First-principles data

formula  symmetry  theory  remark  formation energy [eV/atom]
O6 Pb2 Sn1 Ti1  Pmm2  r2SCAN  doubtful: it includes the strain energy of another functional's geometry  -2.06
WTiMo2Te8  Pm  rev-vdW-DF2  -  -0.22
PbGe  F-43m  PW91  -  0.24
Ni1 Si4 Ti3  Pm  PBEsol  -  -0.63